Computed values

Task: estimate the HSEsol result for NTi2 (space group No. 164) (at the lattice parameters of Hf2N).
Answer: calculated band gap Eg 0.00 eV